First-principles data

Cr single atom on free-standing 1L 1H-MoS$_2$ with an opposite-face S divacancy at minimum separation, at 4% biaxial tensile strain, where the adatom comes to rest
functional: r2SCAN+rVV10
remark: this method missed its lab check
distance from the sheet's mid-plane: 2.02 Å

single Br atom on a pristine freestanding 1H-MoS$_2$ monolayer, at its landing spot on the sheet
functional: r2SCAN+rVV10
distance from the midplane of the sheet: 4.10 Å
Bader charge on Br: -0.24 e
local magnetic moment of Br (PAW sphere): 0.41 μB
distance from the guest Br to the nearest S atom in the sheet: 2.59 Å
maximum displacement magnitude u$_{max}$ among sheet atoms: 0.05 Å
net magnetic moment: 1 μB